{"formula": "bare Ir(111)", "case": "loss peak (mostly the antisymmetric C-H stretch of CH3 bonded to C) in the infrared difference spectrum (after less before, reacting groups only, field normal to the surface, 20 cm-1 line width) of the step Et* + H* → C2H6 (earlier: C2H6 dissociates at a bond to H), 1.0 nm² cell", "xc": "r2SCAN+rVV10", "remark": "such values missed their lab check in r2SCAN+rVV10; the product may have lower forms", "harmonic frequency [cm^-1]": 3024}
{"formula": "a-InGaO (In:Ga = 1:2)", "case": "O atom (bonded to 2 In and 2 Ga; 3.02 Å from the defect) at an O vacancy (charge +2; the missing O was bonded to 1 In and 2 Ga; nearest metals Ga at 1.8 Å, In at 2.1 Å, Ga at 2.6 Å, Ga at 3.2 Å and In at 3.3 Å)", "xc": "r2SCAN", "remark": "such values missed their lab check; a learned potential made the glass; includes a lasting rearrangement of the glass; the sign means little, as η is near 1", "¹⁷O quadrupole coupling constant (C_Q) [MHz]": -1.57, "η_Q": 0.99}
{"formula": "O vacancy near the interface of SiO2 on strain-relaxed Si0.5Ge0.5(001)", "case": "0.0 Å from interface 1 on the amorphous SiO2 side", "xc": "r2SCAN", "remark": "one site in one model; one charge is only metastable; the same calculation in HSE06 missed its lab check", "trap energy E_T − E_V for the 0/-1 transition, with respect to the Si0.5Ge0.5 valence band [eV]": 3.10, "trap energy E_T − E_V for the 0/-2 transition, with respect to the Si0.5Ge0.5 valence band [eV]": 2.01, "trap energy E_T − E_V for the -1/-2 transition, with respect to the Si0.5Ge0.5 valence band [eV]": 0.92}
{"formula": "borosilicate glass with four B to 15 Si (modelled as Si30B8O72)", "case": "reaction B-O + H2 → B-H + H-O of one molecule with one B-O bond, at one 1.37 Å bond picked for a low transition state, with the attacked B bonded to 3 O, and the leaving O to 1 B and 1 Si at an angle of 125° to the bond, at the transition state", "xc": "r2SCAN+rVV10", "remark": "the glass is a bond-switching model; the attacked bond doesn't fully break", "imaginary frequency ω_i of the unstable mode in an otherwise rigid glass [cm^-1]": 1334, "distance between the attacked B and the leaving O [angstrom]": 1.59, "r(B_attacked–H_mol) for the molecule's attacking atom [angstrom]": 1.35, "H(attacking)–H(transferred) distance [angstrom]": 1.08, "O(leaving)–H(transferred) distance [angstrom]": 1.18}